Calculated properties

gaseous NbOCl2, name: dichlorooxoniobium / CCSD(T)//ωB97X-D3(BJ) (remark: not checked against measurements) / vertical ionization energy: 9.01 eV / adiabatic ionization energy: 8.66 eV / vertical electron affinity: 1.82 eV
gaseous MeCN, name: acetonitrile / ωB97M-V//ωB97X-D3(BJ) / vertical ionization energy: 12.27 eV / adiabatic ionization energy: 11.86 eV
gaseous Zn(nPr), name: propylzinc / ωB97M-V//ωB97X-D3(BJ) (remark: not checked against measurements) / vertical ionization energy: 6.96 eV / adiabatic ionization energy: 6.85 eV / vertical electron affinity: 0.69 eV / adiabatic electron affinity: 0.82 eV / anion vertical detachment energy: 0.88 eV
gaseous RuI3, name: ruthenium triiodide / PBE0-D3(BJ)//ωB97X-D3(BJ) (remark: not checked against measurements) / vertical ionization energy: 8.30 eV / adiabatic electron affinity: 3.64 eV
gaseous CClBrI2, name: bromochlorodiiodomethane / r2SCAN-D4//ωB97X-D3(BJ) (remark: this method's mean absolute error is over its lab check's limit) / vertical ionization energy: 8.90 eV
gaseous Al(vinyl)3, name: trivinylaluminium / CCSD(T)//ωB97X-D3(BJ) (remark: not checked against measurements) / vertical ionization energy: 10.00 eV / adiabatic ionization energy: 9.11 eV / adiabatic electron affinity: 0.27 eV / anion vertical detachment energy: 0.85 eV
gaseous SiF3(OAc), name: (acetato)trifluorosilane / PBE0-D3(BJ)//ωB97X-D3(BJ) (remark: not checked against measurements) / vertical ionization energy: 11.20 eV / adiabatic ionization energy: 10.54 eV / adiabatic electron affinity: 0.44 eV / anion vertical detachment energy: 2.44 eV
gaseous Ru(CO)(NH3), name: ammine(carbonyl)ruthenium / r2SCAN-D4//ωB97X-D3(BJ) (remark: not checked against measurements) / vertical ionization energy: 6.85 eV / vertical electron affinity: 0.76 eV / adiabatic electron affinity: 0.86 eV / anion vertical detachment energy: 0.86 eV
gaseous MnO(OH), name: hydroxooxomanganese / PBE0-D3(BJ)//ωB97X-D3(BJ) (remark: not checked against measurements) / vertical ionization energy: 9.76 eV / adiabatic ionization energy: 9.39 eV / vertical electron affinity: 1.74 eV / adiabatic electron affinity: 1.90 eV / anion vertical detachment energy: 2.08 eV
gaseous SiFBrI2, name: bromofluorodiiodosilane / ωB97M-V//ωB97X-D3(BJ) / vertical ionization energy: 9.84 eV / adiabatic ionization energy: 9.55 eV
gaseous TaF5(C2H4), name: (ethylene)pentafluorotantalum / ωB97M-V//ωB97X-D3(BJ) (remark: not checked against measurements) / vertical ionization energy: 11.91 eV / vertical electron affinity: 0.51 eV / adiabatic electron affinity: 1.70 eV / anion vertical detachment energy: 2.93 eV
gaseous OsMe2, name: dimethylosmium / CCSD(T)//ωB97X-D3(BJ) (remark: not checked against measurements) / vertical ionization energy: 7.56 eV / adiabatic ionization energy: 7.54 eV / vertical electron affinity: 0.85 eV / adiabatic electron affinity: 1.20 eV / anion vertical detachment energy: 1.95 eV
gaseous Fe(CO)4, name: tetracarbonyliron / ωB97M-V//ωB97X-D3(BJ) (remark: not checked against measurements; a ground state's spin is unsure) / vertical ionization energy: 7.89 eV
gaseous GaMe2(nPr), name: dimethyl(propyl)gallium / r2SCAN-D4//ωB97X-D3(BJ) (remark: this method's mean absolute error is over its lab check's limit) / vertical ionization energy: 8.65 eV
gaseous SeH(SiMe3), name: hydrido(trimethylsilyl)selenium / B2GP-PLYP-D3(BJ)//ωB97X-D3(BJ) (remark: not checked against measurements) / vertical ionization energy: 8.77 eV / adiabatic ionization energy: 8.48 eV
gaseous GeCl2Br2, name: dibromodichlorogermane / r2SCAN-D4//ωB97X-D3(BJ) (remark: this method's mean absolute error is over its lab check's limit) / vertical ionization energy: 10.48 eV
gaseous ZrBr, name: zirconium monobromide / ωB97M-V//ωB97X-D3(BJ) (remark: a ground state's spin is unsure) / vertical ionization energy: 6.59 eV
gaseous Ta(NtBu)F, name: (tert-butylimido)fluorotantalum / r2SCAN-D4//ωB97X-D3(BJ) (remark: not checked against measurements) / vertical ionization energy: 7.12 eV / adiabatic ionization energy: 6.95 eV / vertical electron affinity: 1.00 eV / adiabatic electron affinity: 1.19 eV / anion vertical detachment energy: 1.67 eV
gaseous CrOBr3, name: tribromooxochromium / CCSD(T)//ωB97X-D3(BJ) (remark: not checked against measurements; a large triples correction) / vertical ionization energy: 9.27 eV / vertical electron affinity: 3.75 eV / adiabatic electron affinity: 4.22 eV
gaseous SF3Br, name: bromotrifluorosulfur / r2SCAN-D4//ωB97X-D3(BJ) (remark: not checked against measurements) / vertical ionization energy: 11.34 eV / vertical electron affinity: 1.03 eV / adiabatic electron affinity: 2.61 eV / anion vertical detachment energy: 3.52 eV
gaseous Ti(OH), name: hydroxotitanium / B2GP-PLYP-D3(BJ)//ωB97X-D3(BJ) (remark: not checked against measurements; a ground state's spin is unsure) / vertical ionization energy: 6.49 eV / adiabatic ionization energy: 6.43 eV / vertical electron affinity: 0.68 eV / adiabatic electron affinity: 0.74 eV
gaseous ZnI2, name: zinc diiodide / r2SCAN-D4//ωB97X-D3(BJ) (remark: this method's mean absolute error is over its lab check's limit) / vertical ionization energy: 9.22 eV
gaseous BiI3, name: bismuth triiodide / CCSD(T)//ωB97X-D3(BJ) (remark: not checked against measurements) / vertical ionization energy: 8.98 eV / adiabatic ionization energy (the cation is rearranged): 8.82 eV / adiabatic electron affinity: 2.53 eV
gaseous GeMe2Cl, name: chlorodimethylgermanium / PBE0-D3(BJ)//ωB97X-D3(BJ) (remark: not checked against measurements) / vertical ionization energy: 7.99 eV / adiabatic ionization energy: 6.92 eV / vertical electron affinity: 1.10 eV / adiabatic electron affinity: 1.91 eV / anion vertical detachment energy: 2.50 eV